First-principles data

compound; symmetry; functional; mean distance from Bi to its 4 nearest neighbours [Å]
As1 Bi1 Sb2 Sn2 Zn2; P1; PBEsol; 2.792
Zn2Sn2P2BiSb; P1; PBEsol; 2.796